| Compound | Symmetry | Case | Method | Remark | Solution energy (without zero-point energy) [eV] | Solution energy (with zero-point energy from r2SCAN) [eV] |
|---|---|---|---|---|---|---|
| AlOs | Pm3̄m, No. 221 | one N atom captured by the Os monovacancy, N neighboring 2 Al and 3 Os, vacancy creation included, reference states: N₂(g) for added N, elemental osmium for removed Os | r²SCAN+rVV10 on rescaled r²SCAN geometries | not checked against measurements | 1.87 | 1.91 |